Computed values

With r2SCAN meta-GGA, we obtain for Ge-fresnoite (barium titanium germanate) (space group #100) a strongest IR peak position of 743 cm-1, an integrated intensity of the strongest infrared absorption band of 1776 km/mol, a total infrared absorption intensity of 8785 km/mol and a maximum polar-mode LO frequency ω_LO of 935 cm-1.
Calculations on BaSr(O2)2 (space group C2/m) with r2SCAN meta-GGA yield a strongest IR peak position of 177 cm-1, an integrated intensity of the strongest infrared absorption band of 406 km/mol, a total infrared absorption intensity of 1755 km/mol and a maximum polar-mode LO frequency ω_LO of 388 cm-1.
With r2SCAN meta-GGA, we obtain for rock-salt ScN (space group Fm-3m) a strongest IR peak position of 297 cm-1, an integrated intensity of the strongest infrared absorption band of 4723 km/mol, a total infrared absorption intensity of 4723 km/mol and a maximum polar-mode LO frequency ω_LO of 655 cm-1. In experiments on ScN (Fm-3m), the zone-centre LO phonon is 677 cm⁻¹ (film).
With r2SCAN meta-GGA, we obtain for Ca4 F14 Zn3 (space group #189) a strongest IR peak position of 181 cm-1, an integrated intensity of the strongest infrared absorption band of 1482 km/mol, a total infrared absorption intensity of 5394 km/mol and a maximum polar-mode LO frequency ω_LO of 544 cm-1.